Simulation summary

We ran RPBE//rev-vdW-DF2 on the dissociation of adsorbed Si$_{2}$H$_{6}$ to adsorbed SiH$_{3}$SiH$_{2}$ and H on Ru(0001) with 2.5 preadsorbed acetylacetonate ligands per nm² (1.59 nm² cell, acac: acetylacetonate) (remark: an adsorbate has partly split; the top lies below the separated reactants or products) and found that its reverse barrier height, E$_{b}$,rev, from products at infinite separation on the surface is 0.39 eV.
When cleavage of Si$_{2}$H$_{6}$* into SiH$_{3}$SiH$_{2}$* + H* on a NiSi$_{2}$(111) slab terminated by Si and pre-covered by 5.2 CH$_{2}$CHCH$_{2}$ per nm² (1.15 nm² cell) is calculated with RPBE//rev-vdW-DF2 (remark: the surface itself rearranges; the layer rearranges into a higher form than its reference, and a lower one may exist; the layer has a lower arrangement that the search missed; counts from the reactant's rearranged layer; the search may have missed a lower arrangement of the layer), the reverse barrier height, E$_{b}$,rev, from products at infinite separation on the surface is 1.63 eV.
When the reaction Rh(Me-amd)(CO)2* → Rh(CH3NC(CH3)NCH2)(CO)2* + H* on Rh(111) precovered with 23.5 B per nm² (1.57 nm² cell, Me-amd: N,N'-dimethylacetamidinate) is calculated with RPBE//rev-vdW-DF2 (remark: the surface itself rearranges; the layer rearranges into a lower form than its reference; an adsorbed state may be short-lived; the layer has a lower arrangement that the search missed; the search may have missed a lower arrangement of the layer), the reverse barrier height, E$_{b}$,rev, from products at infinite separation on the surface is 2.57 eV.
When SiH$_{3}$Cl* dissociation into SiH$_{2}$Cl* and H* on the Si-terminated (112) surface of tetragonal MoSi$_{2}$ with 16.9 preadsorbed F atoms per nm² (1.24 nm² cell) is calculated with rev-vdW-DF2 (remark: this method missed its lab check on clean surfaces' barriers; the surface itself rearranges; the layer rearranges into a higher form than its reference, and a lower one may exist; the layer has a lower arrangement that the search missed; may include a further rebuilding of the surface), the reverse barrier height, E$_{b}$,rev, from products at infinite separation on the surface is 0.81 eV.
We ran optB88-vdW//rev-vdW-DF2 on the reaction SiH2I2* → SiH2I* + I* on Ni/Si-terminated NiSi(111) precovered with 5.2 I per nm² (1.16 nm² cell) (remark: the same calculation in rev-vdW-DF2 missed its lab check on clean surfaces' barriers; the layer rearranges into a higher form than its reference, and a lower one may exist; an adsorbed state may be short-lived; the surface itself rearranges) and found that its reverse barrier height, E$_{b}$,rev, from products at infinite separation on the surface is 1.22 eV.
When the reaction SiH3Cl* → SiH2Cl* + H* on Co/Si-terminated CoSi(100) precovered with 1.9 (EtCp) per nm² (1.56 nm² cell) is calculated with r2SCAN+rVV10//rev-vdW-DF2 (remark: the same calculation in rev-vdW-DF2 missed its lab check on clean surfaces' barriers; the slab's lower magnetic state isn't used), the reverse barrier height, E$_{b}$,rev, from products at infinite separation on the surface is 0.65 eV and the transition-state level on the energy profile, with the gas-phase reactant as zero is -1.29 eV.
We ran RPBE//rev-vdW-DF2 on the surface step Al(CH$_{3}$)$_{3}$(ads) → Al(CH$_{3}$)$_{2}$(ads) + CH$_{3}$(ads) on Al/Sc-terminated Al$_{3}$Sc(111) with a preadsorbed I coverage of 5.2 nm⁻² (1.16 nm² cell) (remark: the layer rearranges into a higher form than its reference, and a lower one may exist) and found that its reverse barrier height, E$_{b}$,rev, from products at infinite separation on the surface is 0.89 eV and its transition-state level on the energy profile, with the gas-phase reactant as zero is 1.54 eV.
We ran r2SCAN+rVV10//rev-vdW-DF2 on H$_{2}$* + F* → HF* + H* over Ir(211) at an F precoverage of 14.6 per nm² (1.09 nm² cell) (remark: the same calculation in rev-vdW-DF2 missed its lab check on clean surfaces' barriers; an adsorbed state may be short-lived; the layer rearranges into a lower form than its reference; the layer has a lower arrangement that the search missed; the layer rearranges into a higher form than its reference, and a lower one may exist; the top lies below the separated reactants or products) and found that its reverse barrier height, E$_{b}$,rev, from products at infinite separation on the surface is 1.28 eV.
We ran optB88-vdW//rev-vdW-DF2 on the reaction H2O* → OH* + H* on Si-terminated IrSi(011) (axes b < a < c) precovered with 5.1 OH per nm² (1.57 nm² cell) (remark: the same calculation in rev-vdW-DF2 missed its lab check on clean surfaces' barriers; the layer rearranges into a higher form than its reference, and a lower one may exist) and found that its reverse barrier height, E$_{b}$,rev, from products at infinite separation on the surface is 0.99 eV.
We ran RPBE//rev-vdW-DF2 on cleavage of SiH$_{2}$I$_{2}$* into SiH$_{2}$I* + I* on a CoSi$_{2}$(111) slab terminated by Si and pre-covered by 3.6 CO per nm² (1.12 nm² cell) and found that its reverse barrier height, E$_{b}$,rev, from products at infinite separation on the surface is 0.78 eV and its transition-state destabilisation relative to the clean surface, both energies referenced to the gas (positive = less stable) is 0.06 eV.
When the reaction SiHCl3* → SiHCl2* + Cl* on Ni-terminated δ-Ni2Si(100) (axes b < a < c) precovered with 13.4 Si per nm² (1.05 nm² cell) is calculated with rev-vdW-DF2 (remark: this method missed its lab check on clean surfaces' barriers; the surface itself rearranges), the reverse barrier height, E$_{b}$,rev, from products at infinite separation on the surface is 1.89 eV.
When NH$_{3}$* dissociation to NH$_{2}$* + H* on the Ru/Si termination of CsCl-type RuSi(110), N-precovered at 6.2 nm⁻² (0.97 nm² cell) is calculated with RPBE//rev-vdW-DF2 (remark: the surface itself rearranges; an adsorbed state may be short-lived), the reverse barrier height, E$_{b}$,rev, from products at infinite separation on the surface is 0.70 eV.
We ran optB88-vdW//rev-vdW-DF2 on the dissociation of AlH(CH$_{3}$)$_{2}$* into AlH(CH$_{3}$)* and CH$_{3}$* on the Al-terminated Al$_{3}$Ta(110) slab precovered by CH$_{3}$O at 8.6 per nm² (1.4 nm² cell) (remark: the same calculation in rev-vdW-DF2 missed its lab check on clean surfaces' barriers; the surface itself rearranges; the layer rearranges into a lower form than its reference; an adsorbed state may be short-lived; the layer rearranges into a higher form than its reference, and a lower one may exist; the layer has a lower arrangement that the search missed; only an estimate, as no saddle converged) and found that its reverse barrier height, E$_{b}$,rev, from products at infinite separation on the surface is 1.16 eV.
When the reaction H2* → 2 H* on Al/Ir-terminated IrAl(110) precovered with 4.9 I per nm² (1.02 nm² cell) is calculated with rev-vdW-DF2 (remark: this method missed its lab check on clean surfaces' barriers), the reverse barrier height, E$_{b}$,rev, from products at infinite separation on the surface is 1.65 eV and the transition-state level on the energy profile, with the gas-phase reactant as zero is 1.01 eV.
When the reaction SiH3Cl* → SiH3* + Cl* on Si-terminated C54-TiSi2(111) precovered with 5.9 I per nm² (1.36 nm² cell) is calculated with optB88-vdW//rev-vdW-DF2 (remark: the same calculation in rev-vdW-DF2 missed its lab check on clean surfaces' barriers; the surface itself rearranges; the layer has a lower arrangement that the search missed; the path may rise further; only an estimate, as no saddle converged), the reverse barrier height, E$_{b}$,rev, from products at infinite separation on the surface is 0.77 eV.
We ran rev-vdW-DF2 on Si$_{3}$H$_{8}$* dissociation into SiH$_{3}$SiH$_{2}$SiH$_{2}$* and H* on the Si-terminated (112) surface of tetragonal WSi$_{2}$ with 12.9 preadsorbed O atoms per nm² (1.24 nm² cell) (remark: this method missed its lab check on clean surfaces' barriers; the surface itself rearranges; may include a further rebuilding of the surface) and found that its reverse barrier height, E$_{b}$,rev, from products at infinite separation on the surface is 1.53 eV and its transition-state level on the energy profile, with the gas-phase reactant as zero is 0.46 eV.